* FeSnPb [#46], opposite spins on successive (100) layers: HISS density of states within about 0.4 eV of the Fermi energy 0.388 states/eV per atom, largest on-site spin moment 3.084 μ_B, energy difference E − E(FM start) 148.6 meV per Fe atom
* NaBaZnSb [#216], in the NaBaHgSb lattice: r2SCAN computed band-gap energy 0.92 eV
* Pd5Sn2 [#123]: r2SCAN E_form -0.49 eV atom⁻¹
* NiRh7Pd2 [C2], -0.8% biaxial strain in the (001) plane: r2SCAN net magnetization 0.27 μB/atom
* Sr2PdCoSi2 [#115]: PBEsol cell volume per atom 22.9 A^3/atom
* Ba6Zn2AgIn3 [Immm]: r2SCAN density of states within about 0.4 eV of the Fermi energy 0.783 states/eV per atom
* HfS2Br2 [C2/m]: HSE06+D3 computed lowest direct bandgap 2.631 eV
* GaAl3As4 [R3m], -3% biaxial strain in the (0001) plane: CHGNet 0.3.0 (machine-learned potential) cell volume per atom 23.1 A^3/atom